Computed values

compound	space group	method	cell parameter a [Å]	unit-cell parameter b [Å]	length of lattice vector c [Å]	theoretical density [g/cm3]	average distance from each atom to its closest neighbor [Å]	minimum distance between any two atoms [Å]
Al2CuPd2Y3Mg	No. 38	r²SCAN	3.980	12.46	7.318	5.686	2.737	2.576